According to PET-OMat-S (machine-learned potential), AgHg2AlO4 (I-42m, tetragonal) has a volume of 15.7 Å³/atom.